Simulation summary

formula, case, theory, remark, "Ga 1s binding energy shift without final-state effects, relative to the Ga average in the defect-free film [eV]", "Ga 1s BE shift (initial state only, same atom, defective minus pristine) [eV]"
a-InGaZnO4 cooled at a rate of 270 × 10¹² K/s, "Ga atom (neighbours O at 1.82, 1.86 and 1.91 Å; H at 1.57 Å; nearest metal Ga at 3.12 Å; 1.57 Å from the defect) at an O vacancy holding one H (charge +1; as H on metal; the missing O was bonded to 1 In, 1 Ga and 2 Zn; nearest metals Ga at 1.9 Å, Zn at 2.4 Å, Zn at 2.5 Å, In at 2.8 Å and Ga at 3.3 Å)", r2SCAN, "not checked against measurements; a learned potential made the glass; without the cell's charged background, about 0.2 eV higher per unit of positive charge; with the core hole its sign may differ", 0.22, 0.05